DFT (PBEsol) predicts that the (101̄0) facet of trigonal AlHf₂Ni₄Zn in P3̄m1, no. 164 (7.0 Å slab) has an E_vac − EF of 3.99 eV.

HSE06 hybrid DFT gives CdHgZn2Te4 in R3m a calculated largest energy gap near the Fermi level of 1.058 eV and a calculated electronic gap between occupied and empty levels of 1.058 eV.

r2SCAN meta-GGA predicts that orthorhombic La₃NiSi₃ in Imm2, no. 44 has a V/N of 23.5 Å^3/atom.

PET-MAD-S 1.6 (machine-learned potential) predicts that hexagonal Cu₃Sr in P6₃/mmc, no. 194 has an incompressibility of 60 GPa.

DFT (PBEsol) predicts that the (110) facet of cubic AlNiPdTi in F4̄3m, no. 216 (8.5 Å slab) has a calculated band gap of 0.00 eV.

r2SCAN meta-GGA predicts that a substitutional Ru impurity at the Ti site in orthorhombic NbO₈Ti₂V in Immm, no. 71 (1/8 substitution) (remark: doubtful) has a lattice constant a of 5.949 angstrom, a b-axis lattice constant of 6.552 angstrom, a length of lattice vector c of 6.585 angstrom, a mean distance between the dopant and its 6 nearest neighbours of 2.015 angstrom and a change in cell volume per atom of -0.124 %.

LDA (VWN) gives tetragonal NbSeTi in P4/nmm, no. 129 an average DOS within approximately ±0.2 eV of the Fermi level of 0.630 states/eV per atom.

DFT (PBEsol) predicts that the (112̄0) facet of rhombohedral Cd₂MgSe₅Sn₂ in R3m, no. 160 (4.1 Å slab) has an electron affinity of 3.54 eV.